{"compound": "zirconium disilicide (ZrSi2)", "space_group": "Cmcm, No. 63", "system": "vacancy-mediated migration of iron, on Zr's site, paired with a Zr vacancy, axes c < a < b", "method": "r2SCAN meta-GGA", "remark": "not checked against measurements; activation energies built on it missed their lab check", "energy barrier for migration parallel to [100] [eV]": 3.37, "in-plane (010) migration barrier, upper bound [eV]": 3.49, "upper bound on the 3D migration barrier [eV]": 5.13, "maximum saddle-point energy of the dopant-moving jumps, with the lowest dopant–vacancy pair as zero [eV]": 1.99}
{"compound": "gaseous Ru(vtms)(CO)4⁻", "system": "doublet, anion of: tetracarbonyl(vinyltrimethylsilane)ruthenium", "method": "ωB97X-D3(BJ)", "lowest CO ligand spin population (Hirshfeld)": 0.03, "highest Hirshfeld spin density on any one CO ligand": 0.60}
{"compound": "α-cristobalite SiO2(101) with 4.9 single silanols per nm²", "system": "band of the O-O stretch of OH bonded to Hf and O (one mode per cell) at the reacting site after the step O-HfCl3* + H2O2 → O-HfCl2(OOH)* + HCl (earlier: HfCl4 binds at O-H and loses Cl as HCl), 1.6 nm² cell", "method": "HSE06-D3(BJ)", "remark": "such values missed their lab check in r2SCAN+rVV10; the product may have lower forms", "harmonic vibrational wavenumber ν̃ [cm-1]": 951}
{"compound": "SrTiO3 in non-crystalline form", "system": "reaction Sr-O + NH3 → Sr-NH2 + H-O of one molecule with one Sr-O bond, at one 2.41 Å bond picked for a low transition state, with the attacked Sr bonded to 7 O, and the leaving O to 2 Ti and 1 Sr at angles of 106° and 159° to the bond, at the transition state", "method": "r2SCAN+rVV10", "remark": "a learned potential made the glass; other bonds change too; the attacked bond doesn't fully break", "distance between the attacked Sr and the leaving O [Å]": 2.50, "separation between the Sr under attack and the incoming molecule's N [Å]": 3.01, "separation of the migrating hydrogen from the molecule-derived nitrogen [Å]": 1.51, "separation between the departing oxygen and the hydrogen being transferred [Å]": 1.08}
{"compound": "missing As atom near the Al2O3/GaAs(001) interface, As-terminated on the GaAs side", "system": "0.7 Å deep in GaAs, measured from interface 1 (upper As-terminated (001) face of GaAs against Al2O3), 2 Al + 2 Ga neighbours", "method": "HSE06 hybrid DFT", "remark": "one site in one model; the carrier is trapped on other atoms nearby", "integrated spin density in charge state -2 [μB]": 1, "shortest Al-Al distance across the vacancy in charge state -2 [Å]": 2.49, "maximum Hirshfeld spin moment on a single atom (As), charge state -2 [μB]": 0.62}
{"compound": "cubic yttrium(III) oxide", "system": "nitrogen–nitrogen complex (N_O–N_O), charge +2, spin 1, about C2 symmetry, nucleus: O with 4 Y at 2.18 to 2.37 Å, 3.45 Å from the atom with the most spin, mean of 2 alike", "method": "r2SCAN on HSE06 geometries", "¹⁷O nuclear quadrupole coupling e²Qq/h [MHz]": -1.15, "Voronoi atomic spin population ρ [electrons]": 0.015}
{"compound": "rock-salt magnesium monoxide", "system": "gadolinium substituting for magnesium (Gd_Mg), q = +1", "method": "HSE06 (partly with r2SCAN force constants) + T-matrix", "remark": "not checked against measurements; the defect's scattering is probably a little low; a charged defect's resonance can depend on the cell's size", "first (lowest) phonon-scattering resonance frequency, from phase shifts, whether sharp or broad [THz]": 4.0}
{"compound": "an O vacancy holding one H in amorphous SnO2", "system": "mean over sites", "method": "r2SCAN + transition-state theory", "remark": "a learned potential made the glass; not checked against measurements; in r2SCAN it would probably ionise first at some sites; leaves out hops that are too fast for the theory, which lowers the mean", "lg(k/s⁻¹) at 100 °C of the lowest-barrier reaction turning metal-bound H into hydroxyl, q = +1": 1.8, "lg(k/s⁻¹) at 250 °C of the lowest-barrier reaction turning metal-bound H into hydroxyl, q = +1": 5.1, "lg(k/s⁻¹) at 400 °C of the lowest-barrier reaction turning metal-bound H into hydroxyl, q = +1": 6.9}